Formula & System & Theory & Remark & ΔE_ads, reactive, from the gas phase (exothermic < 0) [eV] \\
\hline
HF on AlN(0001) with 75% of top Al sites capped by OH and 25% by H2O & coverage 1.00 per nm², reacted: split into F (unbound) and H (on O), 1 F-H bond opened & r2SCAN+rVV10 & not checked against measurements; the slab has an unscreened polarization field; the surface is metastable, as it has a lower form; other products may be lower & -0.97 \\
GaCl3 adsorbed at a hydroxylated wurtzite ZnO(0001) surface bearing 5.6 OH in bridging sites per nm² & coverage 0.92 per nm², reacted: split into GaCl2 (on O and Zn) and Cl (on Zn), 1 Ga-Cl bond opened & ωB97M-V//r2SCAN+rVV10 & not checked against measurements; the slab has an unscreened polarization field; counts from the monomer, though the vapour can be largely dimers; other products may be lower & -4.14 \\
Si2H6 on unpassivated, bare Ru(0001) & coverage 0.99 per nm², reacted: split into Si2H2 (on Ru) and 4 × H (on Ru), 4 Si-H bonds opened & rev-vdW-DF2 & the same calculation in r2SCAN+rVV10 missed its lab check & -5.52 \\
NiCp2 adsorbed on Si(100)-(2×1), with one OH and one H on each dimer, and every OH on the same side of the row & coverage 0.85 per nm², reacted: 2 of its C on 1 Si, inserted into a surface bond, and in the adsorbate 2 Ni-C bonds opened, and in the surface 1 Si-Si bond opened & ωB97M-V//r2SCAN+rVV10 & not checked against measurements; other products may be lower & -0.57 \\
HNEt2 adsorbed on α-cristobalite SiO2(101) with 4.9 single silanols per nm² & coverage 0.61 per nm², reacted: C4H12N (with H from the surface, unbound) & ωB97M-V//r2SCAN+rVV10 & the same calculation in r2SCAN+rVV10 missed its lab check; other products may be lower & -0.99 \\
atomic O adsorbed on aminated monoclinic HfO2(001), with 3.8 bridging NH2 and 3.8 bridging OH per nm² & coverage 0.95 per nm², reacted: NOH2 (with NH2 from the surface, on Hf) & rev-vdW-DF2//r2SCAN+rVV10 & not checked against measurements; the surface is metastable, as it has a lower form; other products may be lower & -3.74 \\
Zr(NEtMe)4 adsorbed on TiN(111), with a full layer of O in the places of the next N, and H on one O in three & coverage 0.62 per nm², reacted: ZrC12H35N4 (with H3 from the surface, on O) & rev-vdW-DF2 & not checked against measurements; an idealized termination; other products may be lower & -3.02 \\
RuO4 on unpassivated, bare Ta(110) & coverage 0.81 per nm², reacted: split into RuO (on Ta) and 3 × O (on Ta), 3 Ru-O bonds opened & rev-vdW-DF2 & the same calculation in r2SCAN+rVV10 missed its lab check & -15.06 \\
O3 on unpassivated, bare Ti(0001) & coverage 0.84 per nm², reacted: split into 3 × O (on Ti), 2 O-O bonds opened & rev-vdW-DF2 & the same calculation in r2SCAN+rVV10 missed its lab check; the program warned about an electronic state & -19.14 \\
CF3COOH over Ir(111) partly covered by a (2×2) O adlayer of one-quarter monolayer in fcc threefold hollows & coverage 0.98 per nm², reacted: split into C2O2F3 (on Ir) and H (on O), 1 O-H bond opened & vdW-DF2 & not checked against measurements; other products may be lower & -0.77 \\
TiCl4 on clean anatase TiO2(001) & coverage 0.78 per nm², reacted: split into TiCl2 (on O) and 2 × Cl (on Ti), 2 Ti-Cl bonds opened & RPBE-D3//r2SCAN+rVV10 & not checked against measurements; the real surface's reconstruction is left out; other products may be lower & -3.33 \\
trisilylamine adsorbed on Si0.5Ge0.5(100)-(2×1), with one Cl on each dimer atom & coverage 0.82 per nm², reacted: split into Si3NH8Cl (with Cl from the surface, unbound) and H (on Ge), 1 Si-H bond opened & HSE06-D3//r2SCAN+rVV10 & not checked against measurements; one random arrangement of the alloy; other products may be lower & -0.89 \\
SiH3 on unpassivated, bare Mo(110) & coverage 0.89 per nm², reacted: split into SiH (on Mo) and 2 × H (on Mo), 2 Si-H bonds opened & vdW-DF2 & the same calculation in r2SCAN+rVV10 missed its lab check; other products may be lower & -3.48 \\
Si2H6 on unpassivated, bare Rh(111) & coverage 1.01 per nm², reacted: split into Si2H2 (on Rh) and 4 × H (on Rh), 4 Si-H bonds opened & rev-vdW-DF2 & the same calculation in r2SCAN+rVV10 missed its lab check & -5.91 \\
O2 on mono-Cl-terminated Ge(100)-(2×1), both dimer atoms carrying one Cl each & coverage 0.78 per nm², reacted: 2 of its O on 1 Ge, inserted into a surface bond, and in the surface 1 Ge-Ge bond opened & HSE06-D3//r2SCAN+rVV10 & not checked against measurements; other products may be lower & -0.96 \\
AlMe3 adsorbed on amorphous Al2O3 with 7.2 OH per nm² & coverage 0.90 per nm², reacted: split into AlC2H6 (on O) and CH3 (on Al), 1 Al-C bond opened & r2SCAN+rVV10 & not checked against measurements; one small patch, and a learned potential made the glass; counts from the monomer, though the vapour can be largely dimers; the surface is metastable, as it has a lower form; other products may be lower & -1.95 \\
MoF6 on clean β-Ga2O3(010) & coverage 0.73 per nm², reacted: split into MoF4 (on Ga and O) and 2 × F (on Ga), 2 Mo-F bonds opened & r2SCAN+rVV10 & not checked against measurements; the surface is metastable, as it has a lower form; other products may be lower & -5.08 \\
TiCl4 on the bare (001) surface of TiSi2 in the C54 structure & coverage 0.64 per nm², reacted: split into TiCl3 (on Si and Ti) and Cl (on Ti), 1 Ti-Cl bond opened & r2SCAN+rVV10 & not checked against measurements; the thin slab distorts; the surface is metastable, as it has a lower form & -4.43 \\
adsorbed SiCl4 on clean IrO2(110) & coverage 0.83 per nm², reacted: split into SiCl3 (on Ir and O) and Cl (on Ir), 1 Si-Cl bond opened & r2SCAN+rVV10 & this method missed its lab check; the thin slab distorts; other products may be lower & -4.02 \\
MeSH adsorbed on bare NiSi(010), in the setting Pnma, whose b is the shortest axis & coverage 0.89 per nm², reacted: split into CH3S (on Si) and H (on Si), 1 S-H bond opened & rev-vdW-DF2 & not checked against measurements; the thin slab distorts; the surface is metastable, as it has a lower form; other products may be lower & -2.07 \\
adsorbed HBr on clean InP(110) & coverage 0.68 per nm², reacted: split into Br (on In) and H (on P), 1 Br-H bond opened & RPBE-D3//r2SCAN+rVV10 & the same calculation in r2SCAN+rVV10 missed its lab check; other products may be lower & -1.42 \\